RuCo$_4$Al$_5$, film, in (101) orientation,, approximately 11 Å thick, {510} in cubic notation, with germanium replacing the outermost aluminum | DFT-r2SCAN | theoretical band gap: 0.00 eV